C (Fd-3m), Cu on C's site by HSE06 => nearest-neighbor Cu-C distance (charge state -2) 1.77 Å, displacement of Cu from the lattice site in charge state -2 0.04 Å